At the r2SCAN, from the Fermi surface level, GaTa4Se8 [F-43m] shows a mean plasma frequency of 1.28 eV. According to r2SCAN, from the Fermi surface, cubic ZnAl5O8 [F-43m, #216] has a mean plasma frequency of 3.04 eV. At the r2SCAN, from the Fermi surface level, orthorhombic Ba3Ga3Si [Imm2, #44] shows a mean plasma frequency of 1.57 eV. At the r2SCAN, from the Fermi surface level, orthorhombic AgAl3 [Pmmn, #59] shows a mean plasma frequency of 8.01 eV. Experiment gives NbSi2 (P6222) a plasma energy of 2.3 eV (optical). According to r2SCAN, from the Fermi surface, C40 NbSi2 [P6222, #180] has a mean plasma frequency of 3.44 eV. At the r2SCAN, from the Fermi surface level, monoclinic CuNbTe2 [P21/m, #11] shows a mean plasma frequency of 2.01 eV. At the r2SCAN, from the Fermi surface level, orthorhombic SrPtSn [Pnma, #62] shows a mean plasma frequency of 3.41 eV. According to r2SCAN, from the Fermi surface, orthorhombic TiTe5 [Cmcm, #63] has a mean plasma frequency of 2.34 eV. According to r2SCAN, from the Fermi surface, orthorhombic ZrAu3 [Pmmn, #59] has a mean plasma frequency of 4.35 eV. According to r2SCAN, from the Fermi surface, orthorhombic YPtGa [Pnma, #62] has a mean plasma frequency of 4.00 eV. At the r2SCAN, from the Fermi surface level, LiIr3 [Imm2] shows a mean plasma frequency of 6.21 eV. At the r2SCAN+rVV10, from the Fermi surface level, orthorhombic Th2Se3 [Pnma, #62] shows a mean plasma frequency of 1.61 eV. At the r2SCAN, from the Fermi surface level, rhombohedral ordered Ta0.5Nb0.5C [R-3m, #166] shows a mean plasma frequency of 7.18 eV. According to r2SCAN, from the Fermi surface, tetragonal Ti2TaSb2 [P4/mbm, #127] has a mean plasma frequency of 3.18 eV. According to r2SCAN+rVV10, from the Fermi surface, monoclinic As3Se4 [C2/m, #12] has a mean plasma frequency of 3.09 eV. At the r2SCAN+rVV10, from the Fermi surface level, trigonal Sc3Ir2 [P-3m1, #164] shows a mean plasma frequency of 3.81 eV. According to r2SCAN+rVV10, from the Fermi surface, BiPtTe [P213] has a mean plasma frequency of 3.90 eV. At the r2SCAN, from the Fermi surface level, Ta6Nb5Rh [Immm] shows a mean plasma frequency of 5.97 eV. According to r2SCAN, from the Fermi surface, Pt3Au [R-3m] has a mean plasma frequency of 6.81 eV. According to r2SCAN, from the Fermi surface, tetragonal W5Ge3 [I4/mcm, #140] has a mean plasma frequency of 3.53 eV. According to r2SCAN+rVV10, from the Fermi surface, tetragonal Hf2Pd [I4/mmm, #139] has a mean plasma frequency of 4.82 eV. At the r2SCAN, from the Fermi surface level, cubic V2MoRe [Fm-3m, #225] shows a mean plasma frequency of 7.04 eV. According to r2SCAN+rVV10, from the Fermi surface, cubic Rb2HgAsI6 [Fm-3m, #225] has a mean plasma frequency of 2.77 eV. According to r2SCAN, from the Fermi surface, rhombohedral Ni4Be3Si [R-3m, #166] has a mean plasma frequency of 5.86 eV.